Simulation summary

Hg2CsCl5 [No. 11] by r2SCAN -> high-frequency dielectric constant ε_∞ 3.39
Ag2SiS3 [No. 14] by PBEsol -> total magnetic moment per atom 0.0 μB/atom
Na3P [No. 194] by HSE06+D3 -> total magnetic moment per atom 0.0 μB/atom
Gd3CdAlS7 [P63], (21-31) surface by r2SCAN -> surface energy γ 0.7 J/m2
Ti3Ga3C [Fd-3m] by r2SCAN -> K_0 145 GPa
Ta5GeB2 [No. 140] by r2SCAN -> mean atomic volume 14 Å³/atom
Ga6Co5 [No. 71] by r2SCAN -> heat of formation -0.2 eV per atom
CdTl2GeTe4 [No. 121] by HSE06 -> static relative permittivity 30